Computed values

compound, space group, functional, net magnetic moment μ [μB per atom]
Co2Cu5, Immm, GGA-PBEsol, 0.43